DFT results

h-BN (space group P63/mmc, No. 194), complex of B-site C and a B-site vacancy (C_{B}–V_{B}), at the measured lattice, charge 0, spin 1, about Cs symmetry, nucleus: C with 3 N at 1.30 to 1.40 Å, part of the defect, 3.97 Å from the atom with the most spin
functional: DFT-HSE06
remark: not fully relaxed
smallest-magnitude principal value of the ¹³C hyperfine tensor: -0.89 MHz
intermediate-magnitude principal value of the ¹³C hyperfine tensor: 1.73 MHz
largest-magnitude principal value of the ¹³C hyperfine tensor: -3.42 MHz
core-polarization correction to the ¹³C Fermi-contact hyperfine coupling: 0.93 MHz

4H-SiC (space group P63mc, No. 186), complex of C-site S and a Si-site vacancy (S_{C}–V_{Si}), 4H polytype, charge -1, spin 1/2, on the hexagonal site of C and the quasi-cubic site of Si, about C1 symmetry, nucleus: C with 3 Si at 1.79 Å, 3.41 Å from the atom with the most spin
functional: DFT-HSE06
smallest-magnitude principal value of the ¹³C hyperfine tensor: 4.35 MHz
intermediate-magnitude principal value of the ¹³C hyperfine tensor: 4.40 MHz
largest-magnitude principal value of the ¹³C hyperfine tensor: 14.5 MHz
core-polarization correction to the ¹³C Fermi-contact hyperfine coupling: -3.44 MHz

diamond (C), Na at a substitutional site (Na_{C}), charge -2, spin 1/2, about C3v symmetry, nucleus: C with 4 C at 1.54 to 1.56 Å, 3.83 Å from the atom with the most spin, mean of 3 alike
functional: DFT-HSE06
smallest-magnitude principal value of the ¹³C hyperfine tensor: 5.83 MHz
intermediate-magnitude principal value of the ¹³C hyperfine tensor: 5.84 MHz
largest-magnitude principal value of the ¹³C hyperfine tensor: 7.47 MHz
core-polarization correction to the ¹³C Fermi-contact hyperfine coupling: -0.14 MHz